Computed values

Calculations on CdHg$_5$Se$_2$Te$_4$ (Cm, no. 8) with PBEsol yield a calculated E$_g$ of 0.00 eV. With PBEsol, we obtain for Al$_3$CHf$_6$N$_2$ (C2/m, no. 12) (remark: doubtful) a ΔE$_{mix}$ vs. R$\bar{3}$m Hf$_2$AlN and R$\bar{3}$m Hf$_2$AlC of -20.48 meV per atom.